First-principles data

Rb3Bi2InS6 [C2/m, monoclinic] was studied in r²SCAN+rVV10 shifted to the HSE06 gap, where its static refractive index n(0) equals 2.58, its electronic dielectric constant equals 6.68, its refractive index n (λ = 589 nm) equals 2.82, its Δn (long-wavelength limit) equals 0.219, its refractive-index anisotropy at 589 nm equals 0.308 and its direct absorption edge (α = 1 μm⁻¹) equals 2.96 eV.
ScAgInSn [Pmmm, orthorhombic] was studied in r2SCAN meta-GGA, where its bulk modulus K equals 77 GPa.
SrZn(OH)4·H2O [P-1, triclinic] was studied in r2SCAN meta-GGA, where its C11 equals 62.9 GPa, its C12 equals 35.0 GPa, its C13 equals 30.2 GPa, its C22 equals 52.7 GPa, its C23 equals 25.3 GPa and its C33 equals 72.3 GPa.
Within r2SCAN meta-GGA, NiPtCu2 [C2/m, monoclinic] is found to have a Cu NQCC (absolute value) of 8.30 MHz and a highest ν_NQR(Cu) of 4.22 MHz.
Within r2SCAN meta-GGA, CaMgIrGe2 [I-4m2, tetragonal] is found to have a reflection dip wavelength λ_dip of 660 nm and a R_min at the reflectivity dip of 40 %.
Within r2SCAN meta-GGA, CuNiRhS4 [Imma, orthorhombic] is found to have a plasma energy of 1.12 eV, a √⟨v_F²⟩ of 1.63 ×10⁵ m/s, a bulk resistivity × electron mean free path of 79.4 ×10⁻¹⁶ Ω m², a smallest principal plasma frequency of 0.95 eV, an ω_p,max of 1.27 eV and a ρλ product along the best axis of 65.4 ×10⁻¹⁶ Ω m².
Within r2SCAN meta-GGA, Ir-193 Mossbauer data on RhIr4Al5 [P4/mmm, tetragonal] is found to have a mean IS (vs. metallic Ir) of -0.51 mm/s.
Within r²SCAN+U, CuMnIrO6 [P-1, triclinic] is found to have a number of 2p electrons per oxygen atom in filled states of 4.8 and a VBM-referenced center of mass of the occupied O 2p partial DOS of -3.66 eV.
potassium selenate [Pnma, orthorhombic] was studied in r2SCAN meta-GGA, where its nearest-neighbour Se–O distance equals 1.64 Å and its nearest-neighbour K–O distance equals 2.62 Å.
Ru2O3F3 [R-3, rhombohedral] was studied in r2SCAN meta-GGA, where its number of 4d electrons per ruthenium atom in filled states equals 5.7, its VBM-referenced center of mass of the occupied Ru 4d partial DOS equals -4.29 eV, its number of 2p electrons per oxygen atom in filled states equals 4.6, its VBM-referenced center of mass of the occupied O 2p partial DOS equals -4.75 eV, its number of 2p electrons per fluorine atom in filled states equals 5.6 and its VBM-referenced center of mass of the occupied F 2p partial DOS equals -5.17 eV.
Within r2SCAN meta-GGA, ZrSnGe [Cmcm, orthorhombic] is found to have a maximum ρλ over the transport axes of 78.6 ×10⁻¹⁶ Ω m².
Within r²SCAN+rVV10, BiGaSe [P3m1, trigonal] is found to have a principal EFG component V_zz at the Bi site of -50.2 ×10²¹ V/m², an electric field gradient asymmetry η at the bismuth nucleus of 0.00, a Bi NQCC (absolute value) of 512 MHz, a highest ν_NQR(Bi) of 85.3 MHz, a principal EFG component V_zz at the Ga site of -6.63 ×10²¹ V/m² and an electric field gradient asymmetry η at the gallium nucleus of 0.00.